Simulation summary

## otherwise H-covered Si(001)-2×1, with its top three layers of Ge, reaction Cl* + H* → HCl(g) (recombinative desorption; both atoms leave one Ge atom) with both atoms from the first of two neighbouring top atoms that aren't dimerised (GeH-Cl and GeH-H), lateral cell area of 2.36 nm²
RPBE//r2SCAN+rVV10 results
remark: r2SCAN+rVV10 missed its lab check on barriers
activation energy E_a: 1.52 eV
E_a,rev (from adsorbed products): 0.84 eV

## α-cristobalite SiO2(101) at a single-silanol coverage of 4.9 groups/nm², etch step (*O)2ZrF2 + HCl(g) → (*O)ZrClF2···*OH (HCl adding across the Zr-O back bond; once the site has reacted with 1 HF; Zr in place of the reacting Si atom; the site also has a dative bond to *OH), 1.63 nm² slab model
rev-vdW-DF2//r2SCAN+rVV10 results
remark: r2SCAN+rVV10 missed its lab check on barriers
activation energy from the adsorbed state: 0.20 eV
TS energy relative to isolated reactants: -0.19 eV
backward barrier: 0.26 eV
overall E_a (max. rise from any state to a later state): 0.20 eV

## β-Si3N4(0001) slab capped with 6.0 NH2/nm² and 6.0 NH/nm², etch step (*N)2(*NH)TiF + HF(g) + H2O(g) → (*N)2TiF2···*NH2 + H2O(g) (HF adding across the Ti-N back bond (to *NH), with H2O as the proton's relay; Ti in place of the reacting Si atom), 1.50 nm² slab model
HSE06-D3(BJ)//r2SCAN+rVV10 results
remark: r2SCAN+rVV10 missed its lab check on barriers; a lower path may exist
activation energy from the adsorbed state: 0.91 eV
TS energy relative to isolated reactants: -0.32 eV
E_a,rev (from adsorbed products): 0.82 eV

## hydroxylated α-Al2O3(0001), with 15.3 bridging OH per nm², reaction O-H* + (O)2Hf(NEtMe)2* → (O)3Hf(NEtMe)* + HNEtMe (later ligand exchange; following O-H* + Hf(NEtMe)4 → O-Hf(NEtMe)3* + HNEtMe and then O-H* + O-Hf(NEtMe)3* → (O)2Hf(NEtMe)2* + HNEtMe; the grafted Hf is bonded to two O and one OH of the surface), 1.37 nm² cell
rev-vdW-DF2//r2SCAN+rVV10 results
remark: r2SCAN+rVV10 missed its lab check on barriers
activation energy E_a: 0.05 eV
E_a,rev (from adsorbed products): 0.93 eV
overall kinetic barrier for reaction and desorption (largest cumulative climb between any state and a later one): 0.92 eV